Simulation summary

PBEsol gives Pb₃SeSn₂Te₄ (100) in No. 44 (8.9 Å slab) a surface energy per unit area of 0.3 J m-2.
HSE06 predicts that Ag₂BaSe₂SiTe₂ in No. 42 has a calculated electronic band gap of 1.3 eV.
PBEsol predicts that Al₃As₂In₂P₃ (010) in No. 44 (8.1 Å slab) has a surface energy per unit area of 0.8 J m-2.
TM gives SnSeS in Pc a me* of 0.26 m₀.
rMS-RPBEl predicts that a neutral Ca monovacancy in BaCaS₃Zn in No. 63 (36-atom host supercell) (remark: doubtful: the moment doesn't fit the electron count, so bands are partly filled on this k-mesh) has a net μ_spin per cell of 1.501 Bohr magnetons and a maximum site-projected spin moment of 0.152 Bohr magnetons.
PBEsol predicts that Zr4Pt2NiPd in Pm has a density of states N(E) averaged over approximately EF ± 0.4 eV of 0.799 states/eV per atom, a GH of 42.98 GPa, a Young's modulus (Voigt–Reuss–Hill average) of 118.6 GPa, a highest Gamma-point phonon wavenumber of the calculated cell of 215.3 1/cm, an E_mix (ref. Zr₂PtPd and Zr₂PtNi, both Pmn21) of 1.187 meV/atom and a Hill-averaged Poisson ratio of 0.380.
vdW-DF-C09 predicts that the (100) surface of PdTl2Br2Cl4 in I4/mmm (6.9 Å film) has a VBM depth below vacuum of 6.9 eV.
r2SCAN predicts that N₄O₂ScTa₂Y in No. 8 has a me* of 0.41 m₀.
r2SCAN+D3(BJ) predicts that LaSi₂Y in No. 38 has a formation enthalpy of -0.8 eV per atom.
PBEsol+D3 gives AgCs₂I₆La (101̄0) in No. 164 (14.5 Å slab) an E_vac − E_CBM of 2.4 eV.
N12 gives Ti at the Pt position in L1₁-ordered CuPt (1 in every 16 substituted) a density of states N(E) averaged over approximately EF ± 0.4 eV of 0.507 states/eV per atom.
PBEsol predicts that Fe6AlGaB in P-6 has a theoretical density of 7.447 g/cc, a mean nearest-neighbour (NN) spacing of 2.245 angstrom, a unit-cell parameter a of 6.352 angstrom, a c lattice constant of 2.825 angstrom, a mean bond length at the Al site for 9-fold coordination of 2.467 angstrom and a mean bond length at the Ga site for 9-fold coordination of 2.466 angstrom.